Computed values

1. amorphous InGaZnO4 with a surface OH density of 6.9 nm⁻², reaction O-H* + In(NMe2)3 → O-In(NMe2)2* + HNMe2 (first ligand exchange), lateral cell size 1.16 nm²: r2SCAN+rVV10 (remark: one patch of a glass that a learned potential made) d_In–O (newly formed bond, final state) 2.17 angstrom
2. wurtzite-type ZnO(0001) with a hydroxyl coverage of 5.6 bridging OH per nm², reaction O-H* + InCl3 → O-InCl2* + HCl (first ligand exchange), lateral cell size 1.08 nm²: r2SCAN+rVV10 (remark: the polar slab has an unscreened field) d_In–O (newly formed bond, final state) 1.98 angstrom